DFT results

When a Ga atom (bonded to 4 O; 3.92 Å from the defect) at interstitial H (charge +1; as a hydroxyl; nearest metals Ga at 2.3 Å, Ga at 2.4 Å, Ga at 2.6 Å, Ga at 3.3 Å and Ga at 3.3 Å) in amorphous Ga-Zn oxide (Ga:Zn = 2:1) is calculated with r2SCAN meta-GGA (remark: such values missed their lab check; a learned potential made the glass), the NQCC C_Q for Ga-71 is 18.6 MHz and the η_Q is 0.84.
When a Ga atom (bonded to 4 O; to 5 O without the defect; 2.21 Å from the defect) at an O vacancy (charge +2; the missing O was bonded to 3 Ga; nearest metals Ga at 2.1 Å, Ga at 2.2 Å, Ga at 3.0 Å, Ga at 3.1 Å and Ga at 3.3 Å) in am-Ga2O3 is calculated with LAK on r2SCAN geometries (remark: such values missed their lab check; a learned potential made the glass), the NQCC C_Q for Ga-71 is 18.4 MHz.